First-principles data

## NiPdSi2 in P21/m, (011) surface, no spin
DFT-r2SCAN results
WF: 4.76 eV

## La2Ni2Ga in Immm, (211) surface, no spin
DFT-r2SCAN results
WF: 2.99 eV

## LaMg<sub>8</sub> in I4/mmm, #139, (001)-oriented surface
DFT-r2SCAN results
WF: 3.49 eV

## Th in Fm-3m, #225, (100)-oriented surface
DFT-r2SCAN results
WF: 3.43 eV
measured: Th (Fm-3m): work function 3.4 eV (Richardson-Dushman fit, thermionic emission)

## HfZr<sub>2</sub>Ni<sub>2</sub> in C2/m, #12, (20-3)-oriented surface, spin-restricted
DFT-r2SCAN results
WF: 3.34 eV

## LaSi in Cmcm, #63, (010)-oriented surface
r²SCAN+rVV10 results
WF: 2.44 eV

## Ba<sub>8</sub>SnO<sub>6</sub> in I4/mmm, #139, (001)-oriented surface
DFT-r2SCAN results
WF: 2.55 eV

## CaAu in Cmcm, #63, (101)-oriented surface
DFT-r2SCAN results
WF: 2.97 eV

## TiIrGe in Pnma, #62, (100)-oriented surface
DFT-r2SCAN results
WF: 3.56 eV

## Sc<sub>5</sub>Hf<sub>2</sub>Ta<sub>3</sub>Os<sub>10</sub> in R-3m, #166, (11-26)-oriented surface
DFT-r2SCAN results
WF: 3.95 eV

## Sc3ZrGaSi2Te in Cmcm, (010) surface
DFT-r2SCAN results
WF: 3.88 eV

## HfSiAs in Pnma, #62, (210)-oriented surface
DFT-r2SCAN results
WF: 4.31 eV